crystal & symmetry & system & theory & remark & result \\
\hline
amorphous Al2O3 with 7.2 F/nm² & - & reaction Al* + 3 F* → Al vacancy + AlF3(g) at a top Al atom (originally bonded to 2 O and 2 F), surface unit cell of 1.11 nm² & r2SCAN+rVV10 & not checked against measurements; one patch of a glass that a learned potential made; the surface is metastable, as it has a lower form & energy required for desorption of the etch product 3.32 eV \\
Rh(111) with adsorbed CH3NHC & - & - & rev-vdW-DF2 & - & shortest C-Rh distance (adsorbate C, surface Rh) 1.97 Å; length of the longest C-N bond within the adsorbed species 1.46 Å; N-H bond length of the adsorbed species 1.02 Å; C-H bond length of the adsorbed species 1.10 Å \\
aqueous conversion of C6H6O7²⁻ (singlet, closed by a hydrogen bond from an acidic OH to another of its oxygens, protonated at alcohol O and carboxyl O) to C6H6O7²⁻ (singlet, protonated at alcohol O and carboxyl O) & - & ligand, in any protonation state: citrate & ωB97M-V/SMD//B3LYP-D4 with 12 explicit outer waters and a learned potential's vibrations & not checked against measurements; unsure by about 10 kJ/mol & Gibbs energy change under standard-state conditions at 25 °C 7.0 kJ/mol \\
aqueous [PtCl2(OH)3(H2O)]⁻ & - & octahedral, singlet & ωB97M-V/SMD//B3LYP-D4 with no outer waters & - & WBI(Pt–Cl) 0.45; lowest Pt–OH WBI 0.49; highest WBI among the Pt–OH bonds 0.61; Pt–OH2 Wiberg bond index 0.26 \\
fluorine-terminated m-ZrO2(-111) with a F surface density of 18.0 nm⁻² & - & reaction Zr(hfac)3* + F* → Zr vacancy + ZrF(hfac)3(g) at a top Zr atom (originally bonded to already come out onto the surface, 6.4 Å from its site, and has 6 F), 1.33 nm² cell of a rebuilt version of the surface & r2SCAN+rVV10 & not checked against measurements; crowded by its periodic images; the surface has many rebuilt forms, and lower ones may exist; the surface is metastable, as it has a lower form & energy required for desorption of the etch product 3.26 eV \\
amorphous In-Ga oxide (In:Ga = 1:2) & - & In atom (bonded to 6 O; 3.95 Å from the defect) at interstitial H (charge -1; as H on metal; nearest metals In at 1.8 Å, Ga at 2.1 Å, Ga at 3.1 Å, Ga at 3.4 Å and Ga at 3.7 Å) & DFT (r2SCAN) & not checked against measurements; a learned potential made the glass; usually not the lowest form at this charge; without the cell's charged background, about 0.2 eV higher per unit of positive charge; with the core hole its sign may differ & initial-state chemical shift of the In 1s binding energy from its mean in the defect-free film -0.68 eV; initial-state In 1s core-level binding energy shift relative to the same atom in the defect-free structure -0.16 eV \\
2H-aluminium nitride & - & P interstitial defect, charge state -1 & DFT (r2SCAN) & - & nearest-neighbor P–N distance 1.71 Å; radial force constant of the shortest P–N pair 23.9 eV/Å²; nearest-neighbor P–Al distance 2.14 Å; radial force constant of the shortest P–Al pair 16.9 eV/Å²; P–Al distance to the 2nd nearest Al atom 2.15 Å; bond-stretching force constant between phosphorus and its 2nd closest aluminum atom 15.8 eV/Å² \\
fluorite-type PtGa2 & Fm-3m & r2SCAN structure & PBEsol + Boltzmann transport with a constant mean free path & the same calculation in r2SCAN missed its lab check & ordinary RH at 295 K (low-field limit, negative if electron-like) 0.512 ×10⁻¹⁰ m³/C \\